formula & space group & case & functional & remark & result \\
\hline
beta-Si$_3$N$_4$ & - & pair made of Si-site C and Si-site B (CSi–BSi), M$_{tot}$ = 1 μ_B at q = 0, M$_{tot}$ = 0 μ_B at q = -1, metastable state at q = 0 & HSE & the pair isn't bound at some charges; from an extrapolated curve; such barriers missed their lab check, and real ones can be far lower & hole capture barrier E$_b$ (classical, CCD, initial charge state q = -1) 0.01 eV; hole capture barrier from Marcus theory (initial charge state -1) 0.00 eV \\
3C-SiC & No. 216 & Si-site Ag (AgSi), total magnetic moment 3 μB for q = 0 and 2 μB for q = -1 & HISS & the spin is unsure; from an extrapolated curve; such barriers missed their lab check, and real ones can be far lower & classical electron capture barrier at charge 0 from the configuration coordinate diagram 0.26 eV \\
baddeleyite-type HfO$_2$ & - & pair made of Hf-site Al and Hf-site Al (AlHf–AlHf), M$_{tot}$ = 1 μ_B at q = -1, M$_{tot}$ = 0 μ_B at q = -2, metastable state at q = -2 & HISS & one charge is never the lowest (negative U); one vibration describes it poorly; the carrier changes its orbital on the way; the host also self-traps holes; from an extrapolated curve; such barriers missed their lab check, and real ones can be far lower & hole capture barrier E$_b$ (classical, CCD, initial charge state q = -2) 0.00 eV \\
monoclinic ZrO$_2$ & No. 14 & O-site N (NO), 3-coordinate O site, mean O–Zr bond length 2.09 Å, spin-only moments 0 μB (charge +3) and 1 μB (charge +2), charge +3 in a higher-lying local minimum & HISS & one charge is never the lowest (negative U); a lower electronic state was found; the host also self-traps holes; such barriers missed their lab check, and real ones can be far lower & hole capture barrier E$_b$ (classical, CCD, initial charge state q = +2) 0.04 eV; hole capture barrier from Marcus theory (initial charge state +2) 0.04 eV \\
beta-Ga$_2$O$_3$ & No. 12 & Ga-site Os (OsGa), on Ga bonded to 6 O at 2.00 Å on average, magnetization 3 μB per cell at charge +2 and 2 μB per cell at charge +1 & r²SCAN & the host also self-traps holes; such barriers missed their lab check, and real ones can be far lower & hole capture barrier E$_b$ (classical, CCD, initial charge state q = +1) 0.06 eV; hole capture barrier from Marcus theory (initial charge state +1) 0.05 eV \\
hexagonal GaN & - & pair made of a native N interstitial and Ga-site In (N$_{i}$–In$_{Ga}$), M$_{tot}$ = 2 μ_B at q = +1, M$_{tot}$ = 1 μ_B at q = 0, metastable state at q = 0 & DD-r²SCAN & the pair isn't bound at some charges; such barriers missed their lab check, and real ones can be far lower & hole capture barrier E$_b$ (classical, CCD, initial charge state q = 0) 0.49 eV; hole capture barrier from Marcus theory (initial charge state 0) 0.39 eV \\
wurtzite AlN & No. 186 & Al-site Mo (MoAl), total magnetic moment 4 μB for q = -1 and 5 μB for q = -2 & HSE & such barriers missed their lab check, and real ones can be far lower & classical electron capture barrier at charge -1 from the configuration coordinate diagram 0.04 eV; Marcus barrier height for electron trapping at the defect with charge -1 0.04 eV \\
diamond cubic Si & No. 227 & native Si interstitial (Si$_{i}$), total magnetic moment 0 μB for q = 0 and 1 μB for q = -1 & HISS & such barriers missed their lab check, and real ones can be far lower & classical electron capture barrier at charge 0 from the configuration coordinate diagram 0.00 eV; Marcus barrier height for electron trapping at the defect with charge 0 0.00 eV \\